We ran r²SCAN on substitutional Au on the Ag site (next to 7 Ag and 6 Cu) in orthorhombic Cu<sub>3</sub>Ag<sub>5</sub> (Pmm2) (1/20 substitution) and found that its substitution energy is -0.4 eV.

We ran sX-LDA on tetragonal yttrium tantalate (110) (I4<sub>1</sub>md) (7.3 Å thick film) (remark: doubtful: it includes the strain energy of another functional's geometry) and found that its specific surface energy is 1.2 J/m2.

When orthorhombic NiHfGe (100) (Pnma) (12.9 Å thick film) is calculated with GGA-PBEsol, the average DOS within approximately ±0.2 eV of the Fermi level is 0.470 states/eV per atom.

We ran HSE06 on Br substituting for S (next to 3 Cd and 3 Pb) in Pb2CdS3 (P-3m1) (1 in 27) and found that its calculated maximum gap around the Fermi energy is 1.270 eV and its calculated energy gap between occupied and unoccupied states is 0.000 eV.